Computed values

r²SCAN ΔSCF on r²SCAN+rVV10 geometries run on clean (100) facet of the cubic polymorph of TaN (distorted structure), C atom (bonded to O and Mo; one of 4 alike) of intact adsorbed Mo(CO)6, areal coverage of 0.65 per square nanometer (remark: its lab check passed, but had no case like this; the thin slab distorts; the surface is metastable, as it has a lower form; the slab is probably too thin, so it may be 0.4 eV off) finished: core-level C 1s binding energy (from the Fermi level, calibrated to one measured line) = 286.19 eV
harmonic transition-state theory on RPBE//rev-vdW-DF2 run on reaction Ni(CH3CH(CH3)NCHCHNC(CH3)CH3)(iPr-dad)* → Ni(iPr-dad)* + CH3CH(CH3)NCHCHNC(CH3)CH3* on Al/Ni-terminated NiAl(110), iPr-dad: 1,4-diisopropyl-1,4-diazabutadiene (remark: the barrier may be far too high, as the path may not begin at the reactant's lowest pose) finished: log10 of the forward rate constant in s⁻¹ (200 °C) = 2.5, log10 of the forward rate constant in s⁻¹ (300 °C) = 4.2, log10 of the forward rate constant in s⁻¹ (400 °C) = 5.5, log10 of the backward rate constant in s⁻¹ (300 °C, per site at unit coverages) = -8.8
r²SCAN + Landauer transport run on the (221) twin boundary in MnP-type NiSi (remark: this method missed its lab check on pure metals' clean boundaries; a lower structure may exist) finished: specific resistance = 1.70 fΩ m², mean electron reflection probability = 51.0 %, Landauer conductance per area = 0.3000 ×10¹⁵ S/m²
r²SCAN+rVV10 run on H-terminated Si(100)-(2×1) (one H per dimer atom), C atom (in CH3O2; bonded to 2 H and 2 O) of reacted HCOOH (turned into CH3O2 (with H from the slab, on Si)), areal coverage of 0.85 per square nanometer (remark: other products may be lower) finished: bond length C-H = 1.09 Å, shortest bond length C-O = 1.40 Å, longest bond length C-O = 1.41 Å, height above the adsorbate-free surface's top heavy atom = 2.3 Å